Within HSE06 ΔSCF on r²SCAN geometries, an In atom (neighbours O at 2.08, 2.10, 2.12, 2.18 and 2.19 Å; nearest metal Zn at 3.04 Å) in amorphous 3:1:2 indium-gallium-zinc oxide (defect-free quenched configuration #6) (remark: not checked against measurements; a learned potential made the glass) is found to have a core-level In 3d binding-energy shift (relative to its element's mean in the defect-free film) of -0.13 eV.

Within LAK ΔSCF on r²SCAN geometries, an In atom (with a share of the trapped electrons; neighbours O at 2.15, 2.18, 2.31 and 2.35 Å; nearest metal Zn at 2.64 Å; 2.8 Å from the defect) at interstitial H (charge -1; as a hydroxyl; nearest metals Ga at 2.5 Å, In at 2.8 Å, Zn at 3.1 Å, Ga at 3.2 Å and Zn at 5.4 Å) in InGaZnO₄ (amorphous, low density, 5.24 g/cm³) (remark: not checked against measurements; a learned potential made the glass; it may ionize in a larger cell; metals trap two of the electrons, and in HSE06 such forms are almost never as stable as charge +1; includes a lasting rearrangement of the glass; without the cell's charged background, about 0.2 eV higher per unit of positive charge) is found to have a core-level In 3d binding-energy shift (relative to its element's mean in the defect-free film) of -0.39 eV.

Within r²SCAN ΔSCF, an In atom (neighbours O at 2.07, 2.16, 2.22, 2.31 and 2.42 Å; H at 1.88 Å; nearest metal Zn at 3.01 Å; 1.88 Å from the defect) at an O vacancy holding two H (charge 0; as two H on metals; the missing O was bonded to 2 In and 2 Zn; nearest metals Zn at 2.0 Å, In at 2.1 Å, In at 2.2 Å, Zn at 2.5 Å and Zn at 3.4 Å) in amorphous 2:1:1 indium-gallium-zinc oxide (remark: not checked against measurements; a learned potential made the glass) is found to have a core-level In 3d binding-energy shift (relative to its element's mean in the defect-free film) of 0.17 eV.

Within LAK ΔSCF on r²SCAN geometries, an In atom (with a share of the trapped electrons; neighbours O at 2.11, 2.24, 2.24 and 2.27 Å; nearest metal In at 2.87 Å; 3.12 Å from the defect) at interstitial H (charge -1; as a hydroxyl; nearest metals In at 2.6 Å, In at 2.7 Å, In at 3.0 Å, In at 3.1 Å and In at 3.2 Å) in In₂O₃ (amorphous) (remark: not checked against measurements; a learned potential made the glass; it may ionize in a larger cell; metals trap two of the electrons, and in HSE06 such forms are almost never as stable as charge +1; includes a lasting rearrangement of the glass; without the cell's charged background, about 0.2 eV higher per unit of positive charge) is found to have a core-level In 3d binding-energy shift (relative to its element's mean in the defect-free film) of -0.28 eV.